Compound	Symmetry	Theory	Spin-orbit-induced spin splitting in the valence band [meV]	Spin splitting of the conduction band [meV]
AlAsS4	I222, no. 23	r2SCAN+SOC	3	0.00